Simulation summary

[r2SCAN on HSE06 geometries] Hf1 O4 Si1 (#141), V_O–B_Si, charge +2, spin 1/2, about Cs symmetry, nucleus: Hf with 8 O at 2.10 to 2.26 Å, 4.15 Å from the atom with the most spin, mean of 2 alike: Voronoi atomic spin population ρ = -0.002 electrons
[r2SCAN+rVV10] amorphous SiO2 with 4.1 OH/nm², band of the bend of CH bonded to two C and Ru (the 4th highest in wavenumber of 4 such; 6 modes per cell) at the reacting site before the step O-H* + O-Ru(C5H5)* → (O)2Ru* + CpH (earlier: RuCp2 binds at O-H and loses Cp as CpH), computational cell 1.5 nm² in area (remark: not checked against measurements; one small patch, and a learned potential made the glass): IIR per cell (E ⊥ surface) = 4.3 km/mol
[r2SCAN] amorphous 5:1:3 indium-gallium-zinc oxide, O atom (bonded to 1 In, 1 Ga and 1 Zn; 1.68 Å from the defect) at interstitial H (charge +1; as a hydroxyl; nearest metals Zn at 2.4 Å, Ga at 2.4 Å, In at 2.4 Å, In at 2.5 Å and Zn at 2.6 Å) (remark: not checked against measurements; a learned potential made the glass; without the cell's charged background, about 0.2 eV higher per unit of positive charge; with the core hole its sign may differ): initial-state oxygen 1s core-electron binding energy minus its mean value in the film without defects = -0.31 eV, initial-state oxygen 1s core-electron binding energy minus that of the same atom without the defect = 0.36 eV
[PBEsol on rescaled r2SCAN geometries] tantalum nitride (TaN) (#225), self-supporting film (orientation (100), thickness 2.2 nm), 10-atomic-layer film with current flowing along [011] at 300 K (remark: not checked against measurements): ballistic electrical conductance per unit transverse length = 32.7 G₀/nm, conductance per unit cross-section in the ballistic limit = 1.16 ×10¹⁵ S/m², ballistic conductance per area normalized to the bulk value = 0.695, ratio of electrical conductivity to that of the bulk for a common constant relaxation time = 0.520